Calculated properties

An O atom (bonded to 3 Ga at 1.84 to 2.04 Å) in amorphous In-Ga-Zn oxide (In:Ga:Zn = 1:4:1) (defect-free, quenched sample 1) was studied in r2SCAN (remark: such values missed their lab check; a learned potential made the glass), where its ¹⁷O quadrupole coupling constant (C_Q) equals 6.45 MHz and its EFG asymmetry parameter η equals 0.71.

Within r²SCAN+rVV10, Mo(CO)6 on H-terminated diamond(100)-(2×1), one H per dimer atom (molecular adsorption, coverage 0.99 nm⁻²) is found to have a shortest non-bonded adsorbate O to surface H distance of 2.63 Å.

the transition state of the gas-phase reaction Al(CH3)3 + cyclo[NHSiH2NHSiH2] → Al(cyclo[NSiH2NHSiH2])(CH3)2 + CH4 (singlet path; second reactant: a molecular model of a silazane ring of two Si; surface modeled: silicon nitride) was studied in ωB97X-D3(BJ), where its absolute value of the imaginary frequency equals 1480 cm^-1, its internuclear distance R(Al–H) of the additional bond between the two reactant fragments equals 1.77 Å, its order of the additional aluminum-hydrogen bond between the two reacting species from Mayer analysis equals 0.19 and its Σq_Hirshfeld (atoms of reactant 1) equals -0.02 e.

An O atom (bonded to 2 In, 1 Ga and 1 Zn; 3.93 Å from the defect) at interstitial H (charge -1; as a hydroxyl; nearest metals Ga at 2.4 Å, In at 2.5 Å, Ga at 2.8 Å, Ga at 2.9 Å and In at 3.0 Å) in amorphous In-Ga-Zn oxide (In:Ga:Zn = 1:2:1) was studied in r2SCAN (remark: not checked against measurements; a learned potential made the glass; it may ionize in a larger cell; metals trap two of the electrons, and in HSE06 such forms are almost never as stable as charge +1; includes a lasting rearrangement of the glass; without the cell's charged background, about 0.2 eV higher per unit of positive charge; with the core hole its sign may differ), where its ΔEB(O 1s, initial state) with respect to the pristine-film O average equals 0.10 eV and its initial-state contribution to the O 1s binding energy shift, referenced to the same atom with no defect present equals -0.04 eV.

the reaction Mo(N(CH3)2)* → Mo* + N(CH3)2* on Mo(110) precovered with 10.7 O per nm² (surface cell area 1.12 nm²) was studied in optB88-vdW//rev-vdW-DF2 (remark: the same calculation in rev-vdW-DF2 missed its lab check on clean surfaces' barriers; the layer has a lower arrangement that the search missed; the barrier may be too high, as the path starts above the reactants' lowest state; the layer rearranges into a higher form than its reference, and a lower one may exist), where its reverse reaction barrier with respect to separately adsorbed products equals 1.17 eV and its transition-state destabilization relative to the clean surface, both energies referenced to the gas (positive = less stable) equals 1.32 eV.

The etch step *ZnF + HF(g) → *ZnF-F + H (on 1 O) (HF splitting its H-F bond) on fluorinated wurtzite ZnO(0001), with 5.6 bridging F per nm² (site with one O initially coordinated to four Zn (1.93, 1.93, 1.93, 1.98 Å), 1.08 nm² surface cell) was studied in r²SCAN+rVV10 (remark: the polar slab has an unscreened field), where its change in the slab's outward dipole per simulation cell from the unreacted surface to the products before desorption equals -0.08 e Å.

Within HSE06, a substitutional Bi impurity at the Ga site in wurtzite gallium(III) nitride (charge-neutral) is found to have a shortest Bi–N distance around Bi (×3) of 2.23 Å, a Bi–N bond-stretching stiffness for each of the 3 N atoms closest to Bi of 9.7 eV/Å², a d(Bi–N) for the 4th nearest N atom of 2.34 Å and a bond-stretching force constant k between Bi and its 4th closest N atom of 5.6 eV/Å².

the aqueous oxidation of the Si-Ge bond of Si(OH)3-GeH3 (a cluster model of SiGe) by HO2⁻ (3 further explicit waters, etchant at 1 mol/L, multistep oxidation) was studied in r²SCAN-D4/SMD//B3LYP-D4 (remark: this method missed its lab check; ωB97M-V's barriers for Ge and SiGe are far above those from measured etch rates), where its maximum Gibbs energy rise from the reactants or any minimum to a later transition state at 25 °C equals 39.4 kJ mol⁻¹ and its log10 of the Eyring rate constant per bond (s⁻¹) at 25 °C and 1 M etchant equals 5.9.

Within PBEsol on HSE06 geometries, a carbon–silicon divacancy in 3C-silicon carbide (F-43m, No. 216) (3C polytype, charge +1, spin 3/2, about C3v symmetry, nucleus: Si with 4 C at 1.88 to 1.89 Å, 4.61 Å from the atom with the most spin, mean of 3 alike) (remark: a state with opposed spins is lower; not HSE06's ground state; the isotropic part lacks core polarization) is found to have a ²⁹Si isotropic hyperfine coupling constant of -2.37 MHz and a ²⁹Si anisotropic HFCC A_aniso (A∥ = A_iso + 2A_aniso) of -0.49 MHz.

Within ωB97M-V/SMD//B3LYP-D4, the cleavage of the Si–O bond by aqueous F⁻ in the Si(OH)2F-OSiH3 cluster model of SiO2 (associative attack at 1 molar etchant, with 3 more water molecules included explicitly) (remark: this method missed its lab check) is found to have a ΔGRC relative to isolated reactants (T = 25 °C) of 10.7 kJ mol⁻¹, a free energy of the Si–F bond-forming transition state TS1 relative to the isolated reactants at 25 °C of 21.2 kJ mol⁻¹, a Gibbs free energy of the intermediate (adduct) relative to the separated reactants at 25 °C of -0.9 kJ mol⁻¹, a ΔG(isolated reactants → transition state 2) for cleavage of the Si–O bond at 25 °C of 61.1 kJ mol⁻¹ and a G_rel of the product complex (25 °C, reference: infinitely separated reactants) of 9.2 kJ mol⁻¹.

Within r²SCAN with semicore states, an O atom (bonded to 3 In and 1 Zn at 1.90 to 2.58 Å) in non-crystalline In-Zn oxide of metal composition In:Zn = 1:1 (non-defective cell, melt-quench realization 3) (remark: such values missed their lab check; a learned potential made the glass; the sign means little, as η is near 1) is found to have a ¹⁷O quadrupole coupling constant (C_Q) of 2.81 MHz.

Within RPBE + defect scattering theory, off-center N_Mo in Al8Mo3 (C2/m, No. 12) (Wyckoff position 2a of Mo, monoclinic cell with β = 101°) (remark: not checked against measurements; only the initial slope, as a whole at.% may add far less; may not be converged with the cell's size; a host atom left its site as it relaxed) is found to have an isotropic average of the dilute-limit defect resistivity per at.% of 2540 μΩ cm per at.%.

a short-circuited Rh(111)/Hf0.5Zr0.5O2(001)/Rh(111) capacitor with a polar Pca2_1 film (8 cation planes in the ordered alloy film, lattice mismatch taken up by straining the fcc rhodium, sharp-interface monodomain model, polarization relative to the cubic fluorite parent) was studied in RPBE on r²SCAN+rVV10 geometries (remark: the same calculation in HSE06 missed its lab check; the electrode is strained by up to 5.4%), where its electron SBH at the interface on the tail side of the polarization vector equals 2.11 eV, its n-type Schottky barrier with polarisation pointing towards the interface equals 2.35 eV, its Φp (P pointing away from the interface) equals 2.06 eV and its hole Schottky barrier height with polarization pointing toward the interface equals 1.82 eV.

SiH3-covered Sc/Si-terminated ScSi(010) (c < a < b setting) (surface cell area 1.16 nm²) was studied in optB88-vdW//rev-vdW-DF2 (remark: not checked against measurements), where its adlayer formation energy per adsorbate at 6.0/nm², with gaseous SiH4 and H2 as reference states equals -0.72 eV, its adlayer formation energy per adsorbate at 6.9/nm², with gaseous SiH4 and H2 as reference states equals -0.56 eV and its adlayer formation energy per adsorbate at 7.7/nm², with gaseous SiH4 and H2 as reference states equals -0.47 eV.

Within r²SCAN+rVV10//rev-vdW-DF2, the reaction Ru(cymene)(tmm)(g) + 28/3 HCHO(g) → Ru(s) + 7 C2H2(g) + 28/3 CO(g) + 37/3 H2(g) (cymene: p-cymene, tmm: trimethylenemethane) (remark: this method missed its lab check, putting depositions too far uphill) is found to have an E_elec(products) − E_elec(reactants) of 22.59 eV, a ΔG at 200 °C with each gas at 1 bar of 7.47 eV, a ΔG at 300 °C with each gas at 1 bar of 4.91 eV and a ΔG at 400 °C with each gas at 1 bar of 2.33 eV.

Within r²SCAN molecular dynamics, one impact of a neutral 15 eV Ar atom on single-layer MoS2 (normal incidence, impact parameters 1.44 and 1.89 Å to two top-layer S atoms, slab at 0 K, depth measured from the topmost host atom, positive inward) (remark: one trajectory, not a mean) is found to have a total kinetic energy of the slab atoms after 70.3 fs of 4.14 eV, a total kinetic energy of the slab atoms after 88.2 fs of 2.81 eV, a total kinetic energy of the slab atoms after 101.4 fs of 3.56 eV, a total kinetic energy of the slab atoms after 113.9 fs of 3.73 eV, a total kinetic energy of the slab atoms after 126.2 fs of 3.68 eV and a total kinetic energy of the slab atoms after 170 fs of 4.79 eV.